Within r2SCAN+rVV10, Ba2Sr2BiSbTe (space group P2_12_12_1) is found to have a pressure coefficient of the highest zone-center phonon frequency of 3.82 cm⁻¹ per GPa, a −∂ln ω/∂ln V of the highest-frequency phonon at Γ of 0.93, a pressure coefficient of the highest-frequency Raman mode of 3.82 cm⁻¹ per GPa, a minimum Grüneisen parameter of zone-center modes above 50 cm⁻¹ of 0.60, a B (hydrostatic compression) of 31 GPa and a highest zone-centre vibrational wavenumber excluding the longitudinal-optical (LO) shift of 128 cm⁻¹. Within r2SCAN, La2Co4Cu5Ag (space group Pmmm) is found to have a pressure coefficient of the highest zone-center phonon frequency of 4.87 cm⁻¹ per GPa, a −∂ln ω/∂ln V of the highest-frequency phonon at Γ of 1.97, a pressure coefficient of the highest-frequency Raman mode of 4.70 cm⁻¹ per GPa, a minimum Grüneisen parameter of zone-center modes above 50 cm⁻¹ of 0.82, a B (hydrostatic compression) of 109 GPa and a highest zone-centre vibrational wavenumber excluding the longitudinal-optical (LO) shift of 269 cm⁻¹. Be4P2Te (space group P4_2/nmc) was studied in r2SCAN+rVV10, where its pressure coefficient of the highest zone-center phonon frequency equals 6.62 cm⁻¹ per GPa, its −∂ln ω/∂ln V of the highest-frequency phonon at Γ equals 0.88, its pressure coefficient of the highest-frequency Raman mode equals 7.63 cm⁻¹ per GPa, its minimum Grüneisen parameter of zone-center modes above 50 cm⁻¹ equals -2.37, its B (hydrostatic compression) equals 83 GPa and its highest zone-centre vibrational wavenumber excluding the longitudinal-optical (LO) shift equals 621 cm⁻¹. Within r2SCAN, Ni2Pd3 (space group I4/mmm) is found to have a pressure coefficient of the highest zone-center phonon frequency of 3.11 cm⁻¹ per GPa, a −∂ln ω/∂ln V of the highest-frequency phonon at Γ of 2.31, a pressure coefficient of the highest-frequency Raman mode of 2.97 cm⁻¹ per GPa, a minimum Grüneisen parameter of zone-center modes above 50 cm⁻¹ of 1.56, a B (hydrostatic compression) of 174 GPa and a highest zone-centre vibrational wavenumber excluding the longitudinal-optical (LO) shift of 234 cm⁻¹. Within r2SCAN, FePd2Se2 (space group Ibam) is found to have a pressure coefficient of the highest zone-center phonon frequency of 3.58 cm⁻¹ per GPa, a −∂ln ω/∂ln V of the highest-frequency phonon at Γ of 1.02, a pressure coefficient of the highest-frequency Raman mode of 3.58 cm⁻¹ per GPa, a minimum Grüneisen parameter of zone-center modes above 50 cm⁻¹ of 1.02, a B (hydrostatic compression) of 91 GPa and a highest zone-centre vibrational wavenumber excluding the longitudinal-optical (LO) shift of 321 cm⁻¹.